Calculated properties

According to HSE06 hybrid DFT, Nb on Mo's site beside N on S's site in free-standing monolayer 2H-MoS2 (remark: such values missed their lab check) has a transition level ε(0/-) measured from the VBM of 1.00 eV, a transition level ε(0/-) measured down from the CBM of 1.22 eV and a (0/-1) charge transition level relative to the vacuum level of -5.37 eV. At the HISS level, Si-site Sc in alpha-quartz silicon dioxide (net spin 1 μB at charge 0 and 0 μB at charge -1) (remark: this method missed its lab check) shows a transition level ε(0/-) measured from the VBM of 2.07 eV and a transition level ε(0/-) measured down from the CBM of 6.90 eV.